Calculated properties

Q: What does r2SCAN give for a (111) film of TiCo3 (about 8 Å thick) (remark: doubtful)?
A: The E_vac − E_F is 4.98 eV.

Task: estimate the PBE+D3 result for the (11-20) surface of hexagonal La2O2S [P-3m1] (8.1 Å film) (remark: doubtful: it includes the strain energy of another functional's geometry).
Answer: surface energy 1.12 J/m2

Q: What does HSE06 give for MgGeAs2 [I-42d]?
A: The calculated band gap is 1.27 eV.

Q: What does SevenNet-0 (machine-learned potential) give for Li4Fe4S4Te3Se [P3m1]?
A: The formation energy from the elements is -0.48 eV/atom.

Q: What does rSCAN give for the (100) surface of SnHfO₄ [Cmmm] (slab thickness = 13.4 Å)?
A: The VBM depth below vacuum is 7.83 eV.

Q: What does PBE give for a thin film exposing the (101̄0) face of HfSi (hafnium monosilicide) (roughly 13 Å in thickness, outermost Si sites occupied by Al)?
A: The mean nearest-neighbor separation is 2.699 Å, the z_max − z_min of the atomic positions is 12.26 Å and the distance from a substituted site to the nearest host atom in the film is 2.852 Å.

Task: estimate the HSE06 result for CdZnSiO4 [I212121].
Answer: calculated band gap 3.94 eV

Q: What does r2SCAN give for a two-dimensional structure of tetradymite-type Sb₂SeTe₂ [R3̄m] (thickness of 3 layers)?
A: The VBM depth below vacuum is 4.66 eV.

Q: What does PBE give for ZnCd3S2Se2 [Pm] (remark: doubtful)?
A: The ε_∞ (isotropic average) is 7.560 and the directionally averaged long-wavelength refractive index is 2.749.

Q: What does PBE give for C40 vanadium disilicide [P6₄22]?
A: The formation energy from the elements is -0.48 eV/atom.
Measurements on it find a formation enthalpy of -122 kJ/mol (298 K, Knudsen effusion mass spectrometry).

Q: What does LDA give for the (110) surface of zinc-blende CdS [F-43m] (4.2 Å film)?
A: The VBM depth below vacuum is 6.24 eV.
In the lab, CdS (phase not stated) shows an ionisation energy of 6.7 eV (single crystal, (110) face, 1x1 surface).

Q: What does RPBE give for CdZn4S5 [R3m]?
A: The m_e* is 0.19 m0.

Task: estimate the MACE-MPA-0 (machine-learned potential) result for TlCsIBr₂ [P4/mmm] (remark: doubtful: the cell and its end members may not have kept one structure).
Answer: mixing enthalpy with respect to Pm3̄m CsTlBr₃ and Pm3̄m CsTlI₃ 2.327 meV atom⁻¹

Task: estimate the GW (G0W0@PBE) result for ordered Ga₀.₅Al₀.₅As₀.₅P₀.₅ [I2₁2₁2₁].
Answer: calculated band gap 1.98 eV

Task: estimate the PW91 result for V₃Ga (vanadium-gallium) [Cmmm].
Answer: mean atomic volume 14.0 A^3/atom

Q: What does PBE give for the (110) surface of Mo₂WNb₂ [C2/m] (slab thickness = 8.5 Å)?
A: The N(E) within ~0.2 eV of E_F is 0.819 states/eV per atom.

Task: estimate the PBEsol result for the (001) surface of W2MoSi6 [C222] (13.2 Å film).
Answer: surface energy 2.26 J/m2

Task: estimate the PBEsol result for Cu₃InO₂ [R3̄m].
Answer: lattice parameter a 5.703 Å, unit-cell edge length c 9.742 Å, ρ 6.127 g cm⁻³, mean nearest-neighbor separation 1.936 Å and closest atom–atom distance 1.836 Å

Q: What does PBEsol give for a two-dimensional structure of CrOCl (chromium(III) oxide chloride)?
A: The EA is 4.91 eV.

Q: What does LDA give for a neutral Cr interstitial in Rb3Cr2Cl9 [P63/mmc] (28-atom cell, from the pure elements) (remark: doubtful: it includes the strain energy of another functional's geometry)?
A: The defect formation enthalpy ΔH_f is 0.87 eV.

Task: estimate the PBEsol result for the (110) surface of OsCoSb4 [P2/m] (8.5 Å film).
Answer: N(E) within ~0.2 eV of E_F 0.663 states/eV per atom

Q: What does PBE give for In4GaP2As3 [Cm]?
A: The lattice parameter a is 7.361 Å, the b is 4.250 Å and the unit-cell edge length c is 17.54 Å.

Task: estimate the LDA result for the (110) surface of fcc elemental silver (slab thickness = 7.2 Å) (remark: doubtful: it includes the strain energy of another functional's geometry).
Answer: surface energy 1.38 J/m2
In the lab, Ag (Fm-3m) shows a mean surface energy of 1.14 J/m² (crystal-vapor).

Task: estimate the PET-OMat-S (machine-learned potential) result for the (110) surface of Ni₂CoFe [P4mm] (slab thickness = 3.5 Å).
Answer: surface energy 2.40 J/m2

Task: estimate the PBEsol+D3(BJ) result for the (112̄0) surface of In₂NP [P3m1] (slab thickness = 5.7 Å).
Answer: VBM depth below vacuum 5.16 eV

Q: What does PBEsol give for ordered Sc₀.₄In₀.₄Al₀.₂N [R3m]?
A: The lattice parameter a is 3.163 Å and the unit-cell edge length c is 38.67 Å.

Task: estimate the PET-OMat-S (machine-learned potential) result for SnPbSeTe [R3m].
Answer: mean atomic volume 31.6 A^3/atom

Task: estimate the PBEsol result for the (001) surface of Co (cobalt metal) [Fm3̄m] (slab thickness = 8.7 Å).
Answer: net magnetization 1.73 μB per atom

Task: estimate the PBE result for the (100) surface of TiNbSi2 [Immm] (7.1 Å film).
Answer: mean nearest-neighbor separation 2.574 Å, slab thickness d between the centres of the outermost atoms 5.396 Å and closest atom–atom distance 2.535 Å

Task: estimate the PBEsol result for the (100) surface of t-hafnium dioxide (slab thickness = 3.6 Å).
Answer: VBM depth below vacuum 6.18 eV

Task: estimate the PBE0@PBE result for Br-site S (site 2 of 4) in ordered Hf₀.₅Zr₀.₅Br₄ [P2] (1 in every 32 substituted).
Answer: calculated electronic gap between occupied and empty levels 2.313 eV, M_tot per cell 1 μB and maximum spin magnetic moment on a single atom 0.402 μB

Q: What does RPBE give for KO₄Br [I4₁/a]?
A: The hole effective mass m_h* harmonically averaged over directions is 6.438 m0.